{"compound": "CsYHgSe3", "space_group": "Cmcm", "system": "(010) surface", "method": "r²SCAN+rVV10", "specific surface energy [J/m^2]": 0.32}
{"compound": "Sr5Ti2N6", "space_group": "C2/c", "system": "(11-1) surface", "method": "r2SCAN", "specific surface energy [J/m^2]": 0.80}
{"compound": "CuIn2KSe4", "space_group": "Cmcm", "system": "(011) facet", "method": "r²SCAN+rVV10", "remark": "perhaps lowered by a distortion", "specific surface energy [J/m^2]": 0.41}
{"compound": "Al2Au2Ce", "space_group": "P4/nmm", "system": "(101) facet", "method": "r2SCAN", "specific surface energy [J/m^2]": 1.35}
{"compound": "Ag2P3O9", "space_group": "P63/mcm", "system": "(20-21) surface", "method": "r2SCAN", "specific surface energy [J/m^2]": 0.42}
{"compound": "GaPdSc", "space_group": "Pnma", "system": "(210) facet", "method": "r2SCAN", "specific surface energy [J/m^2]": 1.35}
{"compound": "beta-diniobium nitride", "system": "(21-31) facet", "method": "PBEsol", "specific surface energy [J/m^2]": 2.86}
{"compound": "ferroelectric perovskite cadmium titanium oxide", "space_group": "Pna21", "system": "(010) facet", "method": "r²SCAN+rVV10", "specific surface energy [J/m^2]": 1.23}
{"compound": "Cs3Y3HgCd2Se9", "space_group": "Cmcm", "system": "(110) surface", "method": "r²SCAN+rVV10", "specific surface energy [J/m^2]": 0.39}
{"compound": "AlNTi3", "space_group": "Cmcm", "system": "(130) facet", "method": "r2SCAN", "specific surface energy [J/m^2]": 2.08}
{"compound": "BiErO3", "space_group": "Ibca", "system": "(011) facet", "method": "r2SCAN", "specific surface energy [J/m^2]": 0.72}
{"compound": "AgAsGeSe", "space_group": "R3m", "system": "(0001) facet", "method": "RPBE", "specific surface energy [J/m^2]": 0.20}
{"compound": "double perovskite strontium nickel molybdate", "space_group": "I4/m", "system": "(100) facet", "method": "r2SCAN", "specific surface energy [J/m^2]": 1.10}
{"compound": "CuNb5", "space_group": "P4/mmm", "system": "(001) facet", "method": "PBEsol", "specific surface energy [J/m^2]": 2.29}
{"compound": "Sr3Au2Zn3", "space_group": "Cmcm", "system": "(021) surface", "method": "r2SCAN", "specific surface energy [J/m^2]": 0.63}
{"compound": "bismuth arsenide (BiAs)", "space_group": "R3m", "system": "(0001) facet", "method": "r²SCAN+D4", "specific surface energy [J/m^2]": 0.45}